formula; symmetry; case; functional; mean density of states in a window of roughly ±0.4 eV centred on E_F [states/eV per atom]
zirconium diboride (ZrB2); No. 164; Mo replacing Zr (Mo_Zr), sublattice concentration 1/18; LDA; 0.158